DFT results

With DFT-r2SCAN, we obtain for Pb incorporated on the Co sublattice in AuCoO2 [P63/mmc, hexagonal] (25% Pb doping) a lattice parameter a of 2.986 Å, a c-axis length of 12.51 Å, a mean distance between the dopant and its 6 nearest neighbours of 2.316 Å and a volume change per atom of 10.24 %.
With DFT-PBEsol, we obtain for the (11-20) surface of Hf2GeN [P63/mmc] (8.0 Å film) an E_surf of 1.91 J m-2.
Calculations on TiHf2S6 [P-31m, trigonal] with DFT-HSE06 yield a calculated band gap of 1.39 eV.
With DFT-r2SCAN, we obtain for the (110) MnNiSn surface [F-43m, cubic] (film thickness 6.1 Å) a nearest-neighbor distance averaged over all atoms of 2.498 Å, a slab thickness d between the centres of the outermost atoms of 4.207 Å and a minimum nearest-neighbour distance of 2.454 Å.
Calculations on Re incorporated on the Bi sublattice in rhombohedral dibismuth triselenide [R-3m, rhombohedral] (substitution level 1/14) with r²SCAN+rVV10 yield a substitutional energy of 2.30 eV.
Calculations on Se substituting for Te in ZrTe [P-6m2] (1 in 18) with DFT-PBEsol yield a substitutional energy of -0.68 eV.
Calculations on Sr3SSe2 [Immm, orthorhombic] with v2-sregTM yield a calculated band gap of 2.38 eV.
Calculations on the (10-10) ScCu3Ga2 surface [P63/mmc, hexagonal] (film thickness 10.7 Å) with DFT-PBEsol yield an E_surf of 1.62 J m-2.
With DFT-r2SCAN, we obtain for the (100) Pt4NiCu5 surface [C2/m, monoclinic] (film thickness 13.0 Å) (remark: doubtful) an E_vac − E_F of 4.96 eV.
With DFT-PBEsol, we obtain for Y5AuCu4 [P4/mmm, tetragonal] a lowest Γ-point phonon frequency excluding acoustic modes (imaginary reported as negative) of 40.41 cm⁻¹.
With DFT-HSE06, we obtain for a neutral S-on-Se antisite defect in CdZn5S5Se [R3, rhombohedral] (supercell of 48 atoms) an average displacement of first-nearest-neighbor atoms away from the defect site of -0.086 Å and a maximum atomic displacement in the host lattice of 0.094 Å.
With CHGNet 0.3.0 (machine-learned potential), we obtain for Ti2TaRu3 [Cmmm, orthorhombic] a cell volume per atom of 15.2 Å^3/atom.